DFT results

At the DFT-HSE06 level, dolomite-type CaSn(BO₃)₂ shows a magnetic moment per atom of 0.00 Bohr magnetons per atom.
At the r2SCAN+rVV10 level, SrMg3Ag2 (space group P6/mmm) shows a shear modulus of 20 GPa and a Young's modulus (Y) of 53 GPa.
At the DFT-r2SCAN level, CeTh₂B₆C₃ (space group R3̄m) shows a largest site-resolved magnetic moment of 0.71 μ_B, a volume magnetization μ0M of 0.00 T, an abs(P(EF)) of 0.00 % and an energy gain of the FM state over the most stable alternative spin configuration of -10 meV per magnetic atom.
At the r2SCAN+rVV10 level, the (102) surface of InBi (space group P4/nmm) shows a γ_surf of 0.44 J m-2.
According to HSE06 with spin-orbit coupling where it matters, at 300 K, Er₂Ti₂O₇ pyrochlore (remark: without spin-orbit coupling) has a HSE06 electron DOS mass of 1.63 m_e.
At the RPBE level, Dy₃Cu₆Sn₅ (space group Immm) shows a DFT-RPBE adsorption energy E_ads of H of -0.42 eV.
According to DFT-HSE06, InAl3As4 (space group P-43m) has a magnetic moment per atom of 0.00 Bohr magnetons per atom.
According to DFT-HSE06, cubic As₄O₆ has a calculated band gap Eg of 5.40 eV. In experiments on it, the band gap is 4.0 eV (senarmontite type).
According to r2SCANh, AlVW₂O₈ (space group P2/c) has a formation energy from the elements of -2.55 eV per atom.
At the DFT-r2SCAN level, the (110) surface of MnCuAl2 (space group P4/mmm) shows a WF of 4.54 eV.
According to DFT-r2SCAN, the (011̄8) surface of Sr₃(AsO₄)₂ (space group R3̄m) has a γ_surf of 0.78 J m-2.
At the the study of a defect in HSE06 (with r2SCAN's lattice and size correction) level, F on O's site in Ba2PO3N (space group Pnma) shows a HSE06 defect acceptor level above the VBM of 2.99 eV, a HSE06 trap depth of the deepest defect level, relative to the nearest band edge of 1.90 eV and a HSE06 depth of the F donor level below the CBM of 1.90 eV.
At the the study of a defect in HSE06 (with r2SCAN's lattice and size correction) level, Ge incorporated on the Al sublattice (GeAl) in SrAl₂O₄ (space group P6₃) shows a donor level below the CBM (HSE06) of 1.48 eV, a HSE06 defect acceptor level above the VBM of 4.36 eV and a HSE06 trap depth of the deepest defect level, relative to the nearest band edge of 1.48 eV.
At the r2SCAN+rVV10 level, Pr₃CuSi₃ (space group Imm2) shows a shear modulus of 52 GPa and a Young's modulus (Y) of 130 GPa.
At the DFT-r2SCAN level, an O interstitial defect (Oᵢ) in Zr₄SiC₃ (space group P6₃/mmc) shows a lattice volume expansion due to a single oxygen interstitial of 7.8 Å³ and a ΔM_tot of the cell on adding one O atom of 0.00 μ_B.
According to r2SCAN+rVV10, CsBi₄Se₇ (space group C2/m) has a shear modulus of 14 GPa and a Young's modulus (Y) of 35 GPa.